DFT results

When Sn at the Al position in wurtzite AlN (defects of charge +1, no scattering by free electrons or holes, mean over crystal directions) is calculated with r2SCAN + T-matrix and Boltzmann transport (remark: this method missed its lab check on dopants that give free carriers; the defect's scattering is probably a little low), the lattice heat conductivity for 1 × 10¹⁷ defects per cubic centimetre at 300 K is 343 W/(m·K), the κ_L at 300 K with 1 × 10¹⁸ defects/cm³ is 329 W/(m·K), the phonon thermal conductivity at 300 K and a defect density of 1 × 10¹⁹ cm⁻³ is 264 W/(m·K), the κ_latt(300 K) at a defect concentration of 1×10²⁰ cm⁻³ is 137 W/(m·K) and the phonon heat conductivity for 1 × 10²¹ defects per cubic centimeter at 300 K is 41.8 W/(m·K). We ran HSE06 (partly with r2SCAN force constants) + T-matrix and Boltzmann transport on Hf at the C position in 3C-SiC in No. 216 (q = +2, Hf relaxed into a vacancy–Hf_i-like complex, phonon–electron scattering omitted, n_def = 1 × 10^20 cm^-3) (remark: the same calculation in r2SCAN missed its lab check on dopants that give free carriers; the defect's scattering is probably a little low; may not be converged in the phonon mesh; from a small supercell, whose images affect the defect strongly) and found that its κ_lat at 300 K with the defect modeled as a pure force-constant perturbation is 201 W/(m·K). When La at the In position in zinc blende InP in No. 216 (1 × 10²⁰ neutral defects per cubic centimeter) is calculated with PBEsol (partly with r2SCAN force constants) + T-matrix and Boltzmann transport (remark: the same calculation in r2SCAN missed its lab check; from a small supercell, whose images affect the defect strongly), the phonon thermal conductivity at 300 K with the defect's mass mismatch but unchanged force constants is 43.6 W/(m·K) and the κ_lat at 300 K with the defect modeled as a pure force-constant perturbation is 16.7 W/(m·K). When As at the Ga position in corundum-type Ga2O3 (uncharged defects at 1E20/cm3, mean over crystal directions) is calculated with HSE06 (partly with r2SCAN force constants) + T-matrix and Boltzmann transport (remark: the same calculation in r2SCAN missed its lab check; may not be converged in the phonon mesh), the κ_ph at 300 K for a 20 nm phonon-boundary scattering length is 5.23 W/(m·K), the κ_ph at 300 K for a 100 nm phonon-boundary scattering length is 7.51 W/(m·K) and the κ_ph at 300 K for a 1000 nm phonon-boundary scattering length is 10.5 W/(m·K). When H at an interstitial site in wurtzite ZnO (defect charge +1, conc. 1E20 cm-3, w/o free-carrier scattering, directional avg.) is calculated with HSE06 (partly with r2SCAN force constants) + T-matrix and Boltzmann transport (remark: the same calculation in r2SCAN missed its lab check on dopants that give free carriers; the defect's scattering is probably a little low; rough, as an atom is too loosely held to be harmonic), the κ_ph at 300 K for a 20 nm phonon-boundary scattering length is 8.88 W/(m·K), the κ_ph at 300 K for a 100 nm phonon-boundary scattering length is 15.2 W/(m·K) and the κ_ph at 300 K for a 1000 nm phonon-boundary scattering length is 22.4 W/(m·K). When Cl on O's site in alpha-Al2O3 in R-3c (charge +1, no free-carrier scattering, 1e20 defects/cm³) is calculated with r2SCAN + T-matrix and Boltzmann transport (remark: this method missed its lab check on dopants that give free carriers; the defect's scattering is probably a little low), the in-plane (⊥ c) lattice thermal conductivity at 300 K is 33.5 W/(m·K) and the lattice thermal conductivity along the c axis at 300 K is 34.9 W/(m·K). We ran PBEsol (partly with r2SCAN force constants) + T-matrix and Boltzmann transport on H at an interstitial site in MgO in No. 225 (defect charge -1, carrier-phonon scattering not included) (remark: the same calculation in r2SCAN missed its lab check on dopants that give free carriers; the defect's scattering is probably a little low) and found that its lattice heat conductivity for 1 × 10¹⁷ defects per cubic centimetre at 300 K is 54.2 W/(m·K), its κ_L at 300 K with 1 × 10¹⁸ defects/cm³ is 54.0 W/(m·K), its phonon thermal conductivity at 300 K and a defect density of 1 × 10¹⁹ cm⁻³ is 52.2 W/(m·K), its κ_latt(300 K) at a defect concentration of 1×10²⁰ cm⁻³ is 40.9 W/(m·K) and its phonon heat conductivity for 1 × 10²¹ defects per cubic centimeter at 300 K is 19.7 W/(m·K). When P at an interstitial site in zinc blende Ge0.5Si0.5 in No. 216 (ordered model, q = +1, n_def = 1×10²⁰ cm⁻³, without phonon-carrier scattering) is calculated with HSE06 (partly with r2SCAN force constants) + T-matrix and Boltzmann transport (remark: the same calculation in r2SCAN missed its lab check on dopants that give free carriers; from a small supercell, whose images affect the defect strongly; the real, disordered material conducts heat much less well; rough, as an atom is too loosely held to be harmonic), the κ_ph at 300 K for a 20 nm phonon-boundary scattering length is 7.68 W/(m·K), the κ_ph at 300 K for a 100 nm phonon-boundary scattering length is 15.7 W/(m·K) and the κ_ph at 300 K for a 1000 nm phonon-boundary scattering length is 31.9 W/(m·K).